First-principles data

| Crystal | Space group | System | Functional | Result |
|---|---|---|---|---|
| HfS2 | R-3m | temperature: 300 | r²SCAN+D4 | κ_lat along the highest-conductivity axis (T = 300 K, r2SCAN+rVV10) 17.9 W/mK; minimum over directions of the lattice thermal conductivity κl at 300 K from r2SCAN Boltzmann transport 1.51 W/mK; lattice thermal conductivity anisotropy κ_max/κ_min at 300 K (dispersion-corrected r2SCAN) 11.9; isotopically pure average lattice thermal conductivity at 300 K (r2SCAN, BTE) 12.50 W/mK; mean ratio of phonon line width to phonon frequency at 300 K (DFT-BTE, r2SCAN) 3.3 %; phonon mean free path at which the normalized cumulative κL reaches 0.5 (BTE with r2SCAN, T = 300 K) 76.4 nm |
| niobium(IV) bromide (NbBr₄) | C2/m | - | r²SCAN+D4 | calculated Kane energy EP of the lowest direct interband transition 0.02 eV |
| silver tetrathiotungstate (Ag₂WS₄) | I4̄2m | - | r2SCAN meta-GGA | ρ_calc 4.91 g/cm^3; signed distance to the hull of all other phases (positive above) 63 meV/atom; atomisation energy per atom 4.03 eV/atom |
| NaSb(PO4)2 | R-3 | - | r2SCAN meta-GGA | calculated minimum direct band gap 4.18 eV |
| HfCu2Si2 | I4/mmm | - | PBEsol, Reuss's bound at 300 K | PBEsol Reuss bulk modulus KR at 300 K 153 GPa |
| RaPtO₂ | Cmcm | - | r2SCAN meta-GGA | net spin moment 0.00 μ_B/atom |
| Cs2AgYF6 | Fm-3m | - | HSE06 hybrid DFT | E_f -3.10 eV/atom |
| IrGaGe | Cm | - | r2SCAN meta-GGA | net spin moment 0.00 μ_B/atom |